formula, space group, system, functional, result
GaY5N6, P-6m2, -, PET-OMat-S (machine-learned potential), minimum optical phonon frequency ω_min at the Γ point (imaginary modes negative) 77.30 cm⁻¹
GaAlNSb, P3m1, constrained to the InAlNSb lattice, DFT (PBE), average distance from each atom to its closest neighbor 2.190 Å; ⟨d⟩ from the Ga site to its 3 NNs 2.326 Å
hcp Ag, P63/mmc, -, DFT (r2SCAN), minimum optical phonon frequency ω_min at the Γ point (imaginary modes negative) 67.48 cm⁻¹
CuPd2AuSn2, P-3m1, at 10 GPa, optB88-vdW, D(E) averaged from about 0.2 eV below to about 0.2 eV above E_F 0.240 states/eV per atom